First-principles data

When an O vacancy near the interface of orthorhombic HfO2(100) on amorphous SiO2 (0.4 Å into the orthorhombic HfO2 from interface 2, at a site bonded to 2 Hf) is calculated with HSE06 (remark: one site in one model; this method missed its lab check), the Fermi-contact term A_iso for Hf-177, atom of highest spin density, q = -1 is -25.6 MHz.